Calculated properties

crystal, system, functional, remark, result
HCOOH adsorbed on bare bixbyite-structured In2O3(111), "coverage 0.56 per nm², reacted: split into CHO2 (on In) and H (on O), 1 O-H bond opened", RPBE-D3//r2SCAN+rVV10, other products may be lower, E_ads for reactive adsorption from the gas phase (negative if exothermic) -2.02 eV
amorphous Ga-Zn mixed oxide with a molar Ga-to-Zn ratio of 1:2, "O atom (bonded to 3 Ga; 3.32 Å from the defect) at an O vacancy (charge 0; the missing O was bonded to 1 Ga and 3 Zn; nearest metals Zn at 1.7 Å, Zn at 1.8 Å, Zn at 1.9 Å, Ga at 3.0 Å and Zn at 3.2 Å)", DFT (r2SCAN), such values missed their lab check; a learned potential made the glass; includes a lasting rearrangement of the glass, ¹⁷O quadrupole coupling constant (C_Q) 5.98 MHz; electric-field-gradient (EFG) asymmetry η 0.28